r²SCAN run on InAl4As2Sb3 in Cm finished: average volume per atom = 27.6 Å^3/atom
optB88-vdW run on Y3ScC2S2 in P3m1 finished: average volume per atom = 18.1 Å^3/atom
PBEsol run on Li3NbSeTe3 in R3m finished: calculated VBM–CBM gap = 0.21 eV
optB88-vdW run on TiTa2Sb in P42/mmc finished: electronic density of states near the Fermi level (within about 0.2 eV) = 1.155 states/eV per atom